First-principles data

Formula; Symmetry; System; Theory; Result
Ti8GaC4; C2/m; Mn incorporated on the Ti sublattice (site 2 of 2), 1-in-16 replacement; r2SCAN+rVV10; energy of substitution 1.97 eV
Ga3P2As; P63mc; -; MN15; "calculated width of the largest electronic gap close to E_F 3.180 eV; calculated ε(lowest unoccupied) − ε(highest occupied) 3.180 eV"